PBE run on tetragonal CoPtAl2 (1 1 0) (space group P4/mmm, no. 123), film thickness 4.2 Å finished: density of states within about 0.2 eV of the Fermi level = 0.758 states/eV per atom, spin polarisation near the Fermi level = -23.11 %, largest spin moment on one atom = 0.645 μB